| Compound | System | Functional | Remark | Shortest Al-N distance from the solute [Å] | Shortest Al-Co distance from the solute [Å] | Shortest Al-Si distance from the solute [Å] | Bader charge of the Al solute [e] | Hirshfeld magnetic moment of the Al solute [μB] | Voronoi volume of the Al solute [Å³] |
|---|---|---|---|---|---|---|---|---|---|
| atom of aluminum in place of silicon at the coincidence boundary between the Si-terminated (111) face of CoSi₂ and (0001)-oriented β-Si₃N₄ | ground-state solute site, one solute per 0.49 nm² of interface, lattice-matched at 4:1 surface cells with a 0° twist, Si₃N₄ strained by -1.2% and -1.2% | DFT (r2SCAN) | an idealized interface, with no sites tried inside the Si3N4 | 1.84 | 2.31 | 2.51 | 2.22 | 0.00 | 14.2 |